Within DFT-PBE, Na3NiSb2 (space group Ibam) is found to have a theoretical lowest unoccupied minus highest occupied band energy on the Brillouin-zone sampling grid (can exceed the band gap, 0 if smaller than 0.1 eV) of 0.00 eV.

rhombohedral ordered LiTa0.5Nb0.5O3 (space group R3) (+0.75% biaxial strain parallel to (10-10)) was studied in MACE-MPA-0 (machine-learned potential), where its volume equals 11.8 Å^3/atom.